Computed values

* tetragonal CuSnO2 in P4mm, no. 99, uniaxial ε_[100] = +3%, ε⊥ = 0: PBE+D3(BJ) (remark: doubtful) E(ε) − E(0) 6.211 meV atom⁻¹
* monoclinic ZrTi2PdSi4 in Pm, no. 6, uniaxially strained by +3% along [010]: DFT-PBEsol E(ε) − E(0) 6.125 meV atom⁻¹, σ_uniaxial (tensile > 0) 4.236 GPa